Calculated properties

Compound; Symmetry; Case; Functional; Remark; Result
CsAlTe₂(100); I4/mcm, No. 140; 13.4 Å thick layer; rVV10; -; electron affinity χ 3.2 eV
BaGaBO₃F₂; P6₃/m, No. 176; gallium-site cadmium (CdGa), 1 in every 6 substituted; r²SCAN+D3(BJ); -; "total magnetization of the cell 1 μB; largest local magnetic moment (spin contribution) 0.155 μB"
Ir8Rh2Co; C2/m; (100) surface, 13.2 Å film; r²SCAN; -; surface formation energy 3.0 J m-2
Cs2BaSn2S4; C2/m; (010) surface, 4.1 Å film; HSE; -; "mean nearest-neighbour distance 2.671 Å; film thickness (nucleus to nucleus) 3.678 Å; minimum distance between any two atoms 2.397 Å"
Hf2Ti3CN4; I4mm; (110) surface, 8.7 Å film; HSE; -; theoretical energy gap 0.0 eV
HgZn₄SeTe₄(010); Cm, No. 8; 4.3 Å thick layer; GGA-PBEsol; -; electron affinity χ 3.3 eV
NbSn₂S₆; -; ultrathin sheet; DFT-LDA; -; N(E) within ~0.4 eV of EF 0.289 states/eV per atom
Sr2Ga3; Cmcm; (001) surface, 4.3 Å film; r²SCAN+D3(BJ); -; surface formation energy 0.9 J m-2
Mg₆Pt₅Ag(001); P2/m, No. 10; 13.7 Å thick layer; r²SCAN; -; surface formation energy 1.3 J m-2
Pt₇Ni₄(100); P1̄, No. 2; 9.1 Å thick layer; BEEF-vdW; -; "N(E) within ~0.2 eV of EF 1.499 states/eV per atom; electron spin polarization in an energy window around EF -45.19 %; largest local magnetic moment (spin contribution) 0.839 μB"
HfZrCGe; P6̄m2, No. 187; neutral zirconium-on-germanium antisite defect (ZrGe) (next to 6 Hf), periodic cell with 32 atoms; r²SCAN+SOC; -; N(E) within ~0.4 eV of EF 0.406 states/eV per atom
CaFe₂Si₂(101); I4/mmm, No. 139; 7.2 Å thick layer; HSE; -; total magnetic moment per atom 0.9 μB per atom
tetragonal SrHfO3; I4/mcm; Ti substituting for Sr, 1 in 8; GGA-PBEsol; -; ΔE_sub 4.3 eV
TiPdPb; F-43m; Al substituting for Pb, 1 in 8; GGA-PBEsol; doubtful; "total magnetization of the cell 0.358 μB; largest local magnetic moment (spin contribution) 0.048 μB"
HfPdAs(101̄0); P6̄2m, No. 189; 11.5 Å thick layer; r²SCAN; -; N(E) within ~0.2 eV of EF 0.550 states/eV per atom
CuSeO₄; C2/c, No. 15; selenium-site niobium (NbSe), 1 in every 6 substituted; DD-r²SCANH; doubtful: the k-mesh, or the interpolation on it, may be too coarse; "theoretical largest energy gap near the Fermi level 3.421 eV; theoretical E_LUMO − E_HOMO 0.717 eV"
Hf₂ZrTiTe₈; -; neutral missing hafnium atom (VHf) in a sheet, 36-atom cell, μi = μi(pure element); r²SCAN; -; defect formation enthalpy ΔHf 5.0 eV
Ag2HgSnS4; Pmn21; V substituting for Sn, 1 in 4; r²SCAN; -; ΔE_sub -1.2 eV
Al3Ga5P4As4; P-1; -; PET-OMat-S (machine-learned potential); -; ΘD (elastic) 244.9 K
In₅N₄P(112̄0); R3m, No. 160; 7.2 Å thick layer; r²SCAN; -; ionization energy 5.2 eV
Nb₂Cu₄AlGa; P4/mmm, No. 123; -; HSE; doubtful: it includes the strain energy of another functional's geometry; ΔE_mix vs. P4/mmm NbCu₂Al and P4/mmm NbCu₂Ga -1.924 meV per atom
ZrCu₂Ga; Fm3̄m, No. 225; -; BEEF-vdW; -; N(E) within ~0.4 eV of EF 0.319 states/eV per atom
HfPt₂S₂Se₄; C2/m, No. 12; ultrathin sheet, 2-layer stack; SevenNet-l3i5+D3(BJ) (machine-learned potential); -; cleavage energy Ecl 0.6 J m-2
TiTa₃V₈; P3m1, No. 156; neutral missing tantalum atom (Va_Ta) (next to 4 Ta and 12 V), periodic cell with 36 atoms; GGA-PBEsol; -; N(E) within ~0.4 eV of EF 1.245 states/eV per atom